First-principles data

When ordered Ga$_{0.2}$In$_{0.8}$P$_{0.4}$As$_{0.6}$ (space group I-4m2) is calculated with r²SCAN, the directional harmonic mean hole mass ⟨1/m$_{h}$*⟩⁻¹ is 0.092 m₀.

When BaSbBiO6 (space group P312) is calculated with MS-PBEl (remark: doubtful), the directional harmonic mean hole mass ⟨1/m$_{h}$*⟩⁻¹ is 5.999 m₀.

We ran r²SCAN on Ba$_{5}$SrS$_{2}$Se$_{4}$ (space group C2/m) and found that its directional harmonic mean hole mass ⟨1/m$_{h}$*⟩⁻¹ is 0.554 m₀, its Γ-point frequency of the computational cell's topmost phonon branch is 198.4 cm^-1 and its energy of mixing ΔE$_{mix}$ (reference states: Ba$_{3}$SSe$_{2}$ and Sr$_{3}$SSe$_{2}$, both in space group Immm) is 9.310 meV atom⁻¹.

When CdAlBiTe (space group R3m) is calculated with r²SCAN, the directional harmonic mean hole mass ⟨1/m$_{h}$*⟩⁻¹ is 0.063 m₀, the shear modulus (VRH average) is 19.89 GPa, the VRH Young's modulus is 51.57 GPa, the elastic constant C$_{11}$ is 71.52 GPa and the elastic constant C$_{12}$ is 28.07 GPa.

When In$_{2}$SiGeO$_{7}$ (space group P2$_{1}$) is calculated with r²SCAN+D3(BJ) (remark: doubtful), the directional harmonic mean hole mass ⟨1/m$_{h}$*⟩⁻¹ is 2.561 m₀.

We ran r²SCAN on Li$_{2}$ZnSnS$_{3}$Se (space group P1) and found that its directional harmonic mean hole mass ⟨1/m$_{h}$*⟩⁻¹ is 0.598 m₀.

When Cs$_{4}$OI$_{2}$ (space group I4/mmm) is calculated with MS-PBEl (remark: doubtful), the directional harmonic mean hole mass ⟨1/m$_{h}$*⟩⁻¹ is 1.276 m₀.

We ran GGA-PBEsol on KGaGeS$_{4}$ (space group I-4) (remark: doubtful) and found that its directional harmonic mean hole mass ⟨1/m$_{h}$*⟩⁻¹ is 1.913 m₀.